Computed values

We ran r2SCAN+U on monoclinic Rb3PuO4 (No. 13) and found that its magnetization M is 0.38 μB/atom.
We ran r2SCAN on orthorhombic Mg14TiCu (No. 38) and found that its formation energy from the elements is 0.06 eV atom⁻¹.
When hexagonal Ba3Zn2Al4 (No. 187) is calculated with r2SCAN, the Ba 5p electron count per atom (filled states) is 6.0, the normalized first moment of the occupied Ba 5p projected density of states about E_F is -13.78 eV, the Zn 3d electron count per atom (filled states) is 10, the normalized first moment of the occupied Zn 3d projected density of states about E_F is -7.20 eV, the Al 3p electron count per atom (filled states) is 2.8 and the normalized first moment of the occupied Al 3p projected density of states about E_F is -1.65 eV.
When tetragonal Sr11(CN2)2N6 (No. 136) is calculated with r2SCAN shifted to the HSE06 gap, the static index of refraction (electronic only) is 2.28, the ion-clamped dielectric constant is 5.21, the 589 nm refractive index is 2.67, the long-wavelength birefringence is 0.171, the Δn(589 nm) is 0.283 and the photon energy at which the direct absorption coefficient reaches 1 μm⁻¹ is 1.83 eV.
When monoclinic TlSe2Cl6 (No. 15) is calculated with r2SCAN+rVV10, the mean Tl Bader volume is 29.7 Å3, the mean Se Bader volume is 22.9 Å3 and the mean Cl Bader volume is 31.0 Å3.
When orthorhombic K2PbPuCl8 (No. 47) is calculated with r2SCAN+rVV10, the Pu magnetic moment is 3.98 μB.
When NiIrCuSn (F-43m) is calculated with r2SCAN, the free-carrier plasma frequency is 5.71 eV, the root-mean-square Fermi velocity is 5.59 ×10⁵ m/s and the ρ·λ is 9.68 ×10⁻¹⁶ Ω m².
We ran r2SCAN+rVV10 on KCu2Cl4 (Fddd) and found that its magnetization is 0.070 T and its Fermi-level spin polarization is -100 %.
When monoclinic La3YP4 (No. 13) is calculated with r2SCAN+rVV10, the V_zz at the Y nucleus is -0.07 ×10²¹ V/m² and the electric field gradient asymmetry η at the yttrium nucleus is 0.51.
We ran r2SCAN on orthorhombic RbTeF5 (No. 62) and found that its dE_g/dP is -57.2 meV/GPa, its computed band gap volume deformation potential is 0.93 eV, its computed a_V (lowest direct gap) is 0.60 eV and its incompressibility K is 16.2 GPa.
When tetragonal NbV2Ga4 (No. 139) is calculated with r2SCAN, the magnetization M is 0.00 μB/atom.
We ran r2SCAN+rVV10 on Cs2CuMgCl5 (Cmc21) and found that its mean Cs Bader volume is 35.8 Å3, its mean Cu Bader volume is 15.9 Å3, its mean Mg Bader volume is 5.8 Å3 and its mean Cl Bader volume is 32.2 Å3.
We ran r2SCAN on TiAl (Cmcm) (remark: metallic, and in good metals electrons carry most of the heat) and found that its ratio of bulk to shear moduli (K/G) is 1.86, its speed of longitudinal sound waves is 7.41 km s⁻¹, its sound velocity v_T (shear mode) is 4.14 km s⁻¹, its average elastic wave velocity v_m is 4.61 km s⁻¹, its T_D is 541 K and its κ_L,min is 1.4 W/m-K.
We ran r2SCAN+rVV10 on orthorhombic MgGaBi (No. 62) and found that its product of resistivity and electron mean free path along the least favourable axis is 69.2 ×10⁻¹⁶ Ω m².
When LaCoRhGa2 (P21/m) is calculated with r2SCAN, the nearest-neighbour Co–Ga distance is 2.35 angstrom, the nearest-neighbour Rh–Ga distance is 2.52 angstrom and the nearest-neighbour La–Rh distance is 3.13 angstrom.
When RbHg2MnBr8 (P-1) is calculated with r2SCAN+U+rVV10 shifted to the HSE06 gap, the 589 nm refractive index along an indicatrix axis inclined at 42° to b is 2.13, the principal index of refraction at λ = 589 nm with vibration direction 39° from c is 2.06 and the principal refractive index at 589 nm (50° from a) is 2.88.
When orthorhombic Y7Pt2Bi2 (No. 44) is calculated with r2SCAN, the mean Y Bader volume is 19.5 Å3, the mean Pt Bader volume is 42.5 Å3 and the mean Bi Bader volume is 44.3 Å3.
We ran r2SCAN on orthorhombic RhGa2Al (No. 63) and found that its average interband ε₂ between 800 and 2500 nm is 22.
When orthorhombic Zr3Ir2CuZn2Al (No. 38) is calculated with r2SCAN, the size of the Zn NMR quadrupolar coupling C_Q is 7.49 MHz, the highest Zn NQR frequency is 2.10 MHz, the V_zz at the Al nucleus is 1.32 ×10²¹ V/m², the electric field gradient asymmetry η at the aluminum nucleus is 0.87, the size of the Al NMR quadrupolar coupling C_Q is 4.67 MHz and the highest Al NQR frequency is 1.26 MHz.
When orthorhombic ZrPt (No. 62) is calculated with r2SCAN, the reflectance (λ = 450 nm) is 46 %, the reflectance (λ = 550 nm) is 51 %, the reflectance (λ = 633 nm) is 52 % and the reflectance (λ = 650 nm) is 52 %.
We ran r2SCAN on rhombohedral Li8PuS6 (No. 148) and found that its mean atomic volume is 17.2 Å3/atom.
When Rb2SnSeS2 (C2/m) is calculated with r2SCAN+rVV10, the V_zz at the Sn nucleus is -13.8 ×10²¹ V/m², the electric field gradient asymmetry η at the tin nucleus is 0.84, the V_zz at the Se nucleus is 39.1 ×10²¹ V/m² and the electric field gradient asymmetry η at the selenium nucleus is 0.03.
We ran r2SCAN+U shifted to the HSE06 gap on cubic K2ZnNiF6 (No. 225) and found that its static index of refraction (electronic only) is 1.49, its ion-clamped dielectric constant is 2.22, its 589 nm refractive index is 1.50, its Abbe number is 84, its photon energy at which the direct absorption coefficient reaches 1 μm⁻¹ is 6.55 eV and its computed excess of the optical onset over the energy gap is 0.49 eV.
When tetragonal Y2FePtC (No. 123) is calculated with r2SCAN, the nearest-neighbour Fe–C distance is 1.84 angstrom, the nearest-neighbour Y–C distance is 2.47 angstrom and the nearest-neighbour Y–Pt distance is 3.08 angstrom.
When orthorhombic Zr2TiAg2 (No. 65) is calculated with r2SCAN, the formation energy from the elements is 0.01 eV atom⁻¹.
When CaPt3As (P4/nmm) is calculated with r2SCAN, the bulk modulus K is 142 GPa.
We ran r2SCAN on Mg5PdPt6 (Immm) and found that its density of states at the Fermi energy including spin-orbit interaction is 0.32 per eV per atom.
When orthorhombic ZrMoGa (No. 74) is calculated with r2SCAN, the zirconium 4d density of states at the Fermi energy per eV per zirconium atom is 1.11, the molybdenum 4d density of states at the Fermi energy per eV per molybdenum atom is 0.72, the gallium 4s density of states at the Fermi energy per eV per gallium atom is 0.013 and the gallium 4p density of states at the Fermi energy per eV per gallium atom is 0.15.
We ran r2SCAN+rVV10 on riotintoite (Al(SO4)(OH)·3H2O) and found that its nearest-neighbour H–O distance is 0.97 angstrom, its nearest-neighbour S–O distance is 1.46 angstrom and its nearest-neighbour Al–O distance is 1.87 angstrom.
When monoclinic Cs3NbF7 (No. 8) is calculated with r2SCAN, the mean atomic volume is 22.4 Å3/atom.
When orthorhombic Sr2CeO4 (No. 55) is calculated with r2SCAN, the C44 is 62.5 GPa, the C55 is 36.7 GPa and the C66 is 50.7 GPa.
When monoclinic Ba2UPuS6 (No. 14) is calculated with r2SCAN+rVV10, the distance to the convex hull is 0.0 meV/atom, the energy of cohesion is 5.41 eV atom⁻¹, the mass per unit volume is 5.68 g/cc and the SOC-corrected formation energy is -2.152 eV atom⁻¹.